Computed values

DD-r²SCAN gives a substitutional manganese impurity at the gallium site complexed with a vacant gallium site (Mn_Ga–Va_Ga) in α-GaN (lowest-energy configuration for each charge state) (remark: the spin is unsure; not checked against measurements) a (+/0) CTL above the VBM of 1.17 eV, a pressure coefficient of the (+1/0) charge transition level with respect to the valence band edge of 11 meV/GPa and a pressure coefficient of the (+1/0) transition level relative to the conduction band, as depth below the CBM of 26 meV/GPa.

B3LYP-D4/C-PCM predicts that the aqueous cleavage of the Si-H bond of Si(OSiH3)(SiH3)2-H (a cluster model of silicon's native oxide) by water (helped by NH3) (3 further explicit waters, etchant at 1 mol/L, associative path) (remark: this method missed its lab check) has a ΔG at 25 °C from the lower to the upper of the two points defining the ωB97M-V barrier of 77.5 kJ/mol.

harmonic transition-state theory on rev-vdW-DF2 gives conversion of the ring species cyclo[C(O)CHCH₂CHCHCHCHCH]* to cyclo[CCHCH₂CHCHCHCHCH]* with release of O* onto Rh(100) (remark: this method missed its lab check on barriers) a log10 k_f(200 °C) in s⁻¹ of -0.7, a log10 k_f(300 °C) in s⁻¹ of 1.8, a log10 k_f(400 °C) in s⁻¹ of 3.5 and a base-10 logarithm of the per-site reverse rate constant in s⁻¹ at 300 °C and unit coverages of 4.3.

harmonic transition-state theory on rev-vdW-DF2 gives the elementary step *CH₃CHC → *CH₂CHC + *H on the Si/Ti-terminated (131) facet of TiSi₂ (C54 structure, a < b < c) (remark: this method missed its lab check on barriers) a log10 k_f(200 °C) in s⁻¹ of 10.3, a log10 k_f(300 °C) in s⁻¹ of 10.7, a log10 k_f(400 °C) in s⁻¹ of 10.9 and a base-10 logarithm of the per-site reverse rate constant in s⁻¹ at 300 °C and unit coverages of 10.6.